Simulation summary

MgGeO3 (space group C2/m, monoclinic)
functional: DFT (PBE)
mean Ge NN distance: 1.754 angstrom

SnGe2Si11C2 (space group Cm)
functional: DFT (PBEsol)
mean Ge NN distance: 2.221 angstrom
mean Sn NN distance: 2.482 angstrom